Simulation summary

La3Cu2In4 (C2/m) by r2SCAN -> electron occupation of the 5d subshell per lanthanum atom 2.2, occupied La 5d band center relative to the Fermi level -2.14 eV, electron occupation of the 4f subshell per lanthanum atom 0.1, occupied La 4f band center relative to the Fermi level -1.43 eV, electron occupation of the 3d subshell per copper atom 9.7, occupied Cu 3d band center relative to the Fermi level -2.98 eV
Co₂VTe₆ (C2/m) by r2SCAN+rVV10 -> electron occupation of the 5p subshell per tellurium atom 4.2, occupied Te 5p band center relative to the Fermi level -3.18 eV
BaSrMgSbAs (Cmc2₁) by r2SCAN+rVV10 -> electron occupation of the 5p subshell per barium atom 6.0, occupied Ba 5p band center relative to the valence band maximum -13.08 eV, electron occupation of the 5s subshell per antimony atom 1.8, occupied Sb 5s band center relative to the valence band maximum -8.24 eV, electron occupation of the 5p subshell per antimony atom 5.0, occupied Sb 5p band center relative to the valence band maximum -1.24 eV
La₂MgZn₄Ge₃ (P4̄m2) by r2SCAN -> electron occupation of the 4s subshell per germanium atom 1.6, occupied Ge 4s band center relative to the Fermi level -9.28 eV, electron occupation of the 4p subshell per germanium atom 3.6, occupied Ge 4p band center relative to the Fermi level -3.39 eV